compound & space group & system & functional & remark & calculated smallest valence-to-conduction band gap at the same k-point [eV] & experimental value \\
\hline
wurtzite GaN & - & at 10 GPa & GW (G₀W₀@PBE) & - & 3.274 & GaN (2H, P63mc) at ambient pressure: band gap = 3.39 eV (direct) \\
KPb2PF2 & P-6m2 & at 2 GPa & GGA-PBE & - & 1.101 & - \\
magnesite (MgCO$_3$) & R-3c, no. 167 & - & r2SCAN+D3(BJ)-ATM & - & 6.427 & - \\
tetragonal Pt$_2$Ti$_2$SiGe & P-4m2, no. 115 & (001) in-plane biaxial strain of +1.6% & GGA-PBE & - & 0.811 & - \\
monoclinic Mo$_4$SSe$_7$ & Pm, no. 6 & - & GFN1-xTB (tight binding) & doubtful: it relaxed to a cell whose proportions differ from the given one's by over 8% & 1.083 & - \\
CsPbI3 & I4/mcm & - & rSCAN & - & 1.690 & - \\
cubic SiGe$_3$C$_4$ & P-43m, no. 215 & (111) in-plane biaxial strain of +3% & HSE06@PBE & - & 2.301 & - \\
Pb2HfTiO6 & P4mm & at 5 GPa & GGA-PBE & - & 1.927 & - \\
CdZn2Te3 & P3m1 & -2% uniaxial strain along [1-100] & HSE06@PBE & - & 1.411 & - \\
trigonal Zn$_2$SSe & P3m1, no. 156 & - & PW91 & - & 1.558 & - \\
PbSe & - & freestanding sheet, +4.8% equibiaxial in-plane strain & HSE06@PBE & - & 1.879 & - \\
trigonal Ti$_3$ZrO$_8$ & P3m1, no. 156 & - & PBE+U & - & 3.570 & - \\